{"compound": "cassiterite (stannic oxide)", "system": "pair made of Sn-site Ta and Sn-site Zn (Ta_Sn–Zn_Sn), charge -1, atom: Zn with 6 O at 2.04 to 2.30 Å, part of the defect", "method": "r2SCAN meta-GGA", "ground-state Bader charge of Zn [e]": 1.42}
{"compound": "beta-silicon nitride", "system": "Si-site Pb (Pb_Si), net spin 0 μB at charge 0 and 1 μB at charge -1", "method": "DD-r2SCAN", "remark": "one charge is never the lowest (negative U); such barriers missed their lab check, and real ones can be far lower", "Eb,n (classical, CC diagram, q = 0 before capture) [eV]": 0.60, "nonradiative electron capture barrier in the Marcus approximation, charge state 0 before capture [eV]": 0.46}
{"compound": "amorphous In-Ga-Zn-O (In:Ga:Zn = 1:1:4)", "system": "In atom (bonded to 6 O at 2.08 to 2.36 Å), defect-free, quenched sample 4", "method": "HSE06 on r2SCAN geometries", "remark": "such values missed their lab check, which had only other elements; a learned potential made the glass; the sign means little, as η is near 1", "¹¹⁵In NQCC (C_Q) [MHz]": -255}
{"compound": "InGaZnO4 with an amorphous structure", "system": "Ga atom (bonded to 4 O; 3.67 Å from the defect) at interstitial H (charge +1; as a hydroxyl; nearest metals Ga at 2.6 Å, In at 2.6 Å, Zn at 2.6 Å, Zn at 2.9 Å and Ga at 3.2 Å)", "method": "r2SCAN meta-GGA", "remark": "not checked against measurements; a learned potential made the glass; includes a lasting rearrangement of the glass; without the cell's charged background, about 0.2 eV higher per unit of positive charge; with the core hole its sign may differ", "Ga 1s binding energy shift in the initial-state approximation, relative to the Ga mean in the pristine film [eV]": -0.07, "Ga 1s binding energy shift in the initial-state approximation, relative to the same atom without the defect [eV]": -0.21}
{"compound": "HI_ads + O_ads -> OH_ads + I_ads on RhAl(110) (mixed Al/Rh-terminated)", "method": "RPBE//rev-vdW-DF2", "remark": "the top lies below the separated reactants or products", "Ea relative to separately adsorbed reactants [eV]": -0.01}
{"compound": "IrSi (iridium monosilicide)", "space_group": "Pnma", "system": "interstitial H (H_i), under 1 bar of H2, if no compound forms", "method": "r2SCAN meta-GGA", "remark": "not checked against measurements", "log₁₀ ceq (dissolved H atoms per host atom, T = 100 °C)": -11.2, "log₁₀ ceq (dissolved H atoms per host atom, T = 400 °C)": -7.6, "log₁₀ ceq (dissolved H atoms per host atom, T = 800 °C)": -5.9}
{"compound": "clean Si(111)-2×2 with adatoms", "system": "band of the rock of BH2 bonded to Si (one mode per cell) at the reacting site after the step BH3(g) → BH2* + H* (at an adatom and the nearest rest atom (bare Si and bare Si)), 1.5 nm² cell", "method": "r2SCAN+rVV10", "remark": "the product may have lower forms", "band position (harmonic approximation) [cm^-1]": 619, "ν̃_harm with H replaced by ²H [cm^-1]": 498}
{"compound": "OH-terminated amorphous HfO2 (6.7 OH nm⁻²)", "system": "H2 adsorbed on a full inhibitor layer of butanethiol (bound by BuSH + OH* → C4H9S* + H2O; 3.3 per nm²), 1.19 nm² cell, gas at 10 Pa", "method": "transition-state theory on rev-vdW-DF2//r2SCAN+rVV10", "remark": "r2SCAN+rVV10 missed its lab check on layers' densities and losses; one patch of a glass that a learned potential made", "log10 of the fractional coverage of physisorbed or chemisorbed intact molecules in equilibrium with the gas at 250 °C, not counting reactions": -8.1}